First-principles data

| compound | symmetry | system | functional | DOS within ~0.2 eV of EF [states/eV per atom] | strain energy [meV/atom] | mean in-plane stress σ∥ (positive = tensile) [GPa] |
|---|---|---|---|---|---|---|
| WNbSSe3 | No. 156 | +1% biaxial (0001) strain at constant perpendicular cell length | GFN1-xTB (tight binding) | 0.786 | 1.605 | 1.506 |